compound & space group & system & theory & result \\
\hline
ordered NbWS0.5Te3.5 & P3m1, #156 & - & r2SCAN+rVV10 & cell parameter a 3.554 angstrom; cell length c 27.81 angstrom \\
Ti3NbAl2N2 & P3m1, #156 & Mn_Ti (site 1 of 3), substitution level 1/12 & r²SCAN & cell parameter a 2.983 angstrom; cell length c 13.78 angstrom; ⟨d⟩ from the doped site to its 3 NNs 2.132 angstrom; atomic volume change ΔΩ/Ω_0 -0.320 % \\